DFT results

1. aqueous-phase reaction between H2O2 and SiF(OH)2(SiH3) forming H2O and SiF(OH)2(OSiH3), undissociated molecules at 1 mol/L in pure water, no explicit solvent: DLPNO-CCSD(T)/CBS//B3LYP-D4 plus ωB97M-V/SMD solvation (remark: checked against only a few measurements) change in Gibbs energy on reaction at 25 °C -556.0 kJ/mol